Computed values

Task: estimate the r2SCAN+rVV10 with PBEsol's Born charges and ε∞ result for rutile TiO2 codoped with 1 In_Ti and 1 Sb_Ti per 16 f.u. (configuration: lowest energy found, geometry: stress-free, space group: P1, axes: ideal rutile with a ≤ b, single domain, 0 K, fixed strain) (remark: this method missed its lab check; the rutile cell can't hold a distortion that may lower it; functionals disagree over twofold along one direction; functionals disagree on whether it's polar; the cell is polar, so this may be a frozen ferroelectric's response; undoped rutile TiO2 comes out much too soft).
Answer: smallest eigenvalue of the static dielectric tensor 184, second-largest principal static dielectric constant 220 and highest principal value of the static permittivity tensor 560